Calculated properties

## intermediate in the aqueous cleavage of the Si-Si bond of SiH(GeH3)(SiH3)-SiH3 (a cluster model of SiGe) by HF, 3 further explicit waters, etchant at 1 mol/L, associative path; at this point: adduct
B3LYP-D4/C-PCM results
Si(central)–Si(leaving) bond length: 2.339 Å
new-bond length d(Si–F): 1.866 Å
bond angle between the newly attached and departing groups: 93 °

## wurtzite GaN (P63mc), Na on Ga's site, charge -1, spin 1/2, about Cs symmetry, nucleus: Na with 4 N at 2.19 to 2.26 Å, part of the defect, 2.26 Å from the atom with the most spin
PBEsol on HSE06 geometries results
remark: the isotropic part lacks core polarization
isotropic ²³Na HFCC: -16.5 MHz
axial component (A∥ − A_iso)/2 of the sodium-23 hyperfine tensor: 8.14 MHz

## reactant complex of the gas-phase oxidative addition RhCp(CO) + H2O → RhHCp(OH)(CO), singlet
ωB97X-D3(BJ) results
scissile O–H bond distance: 0.97 Å
O-H MBO (bond broken on reaction): 0.97
distance between the Rh and O atoms that become bonded in the reaction: 2.22 Å
Mayer bond order (MBO) of the Rh–O bond created during the reaction: 0.29
distance between the Rh and H atoms that become bonded in the reaction: 2.67 Å
Mayer bond order (MBO) of the Rh–H bond created during the reaction: 0.00

## octafluorocyclobutane adsorbed on bare β-Ga2O3(010), coverage 0.73 per nm², intact
r²SCAN+rVV10 results
remark: the surface is metastable, as it has a lower form
Bader charge on the adsorbate (net, positive for electron loss): -0.01 e
VL shift upon adsorption: -0.40 eV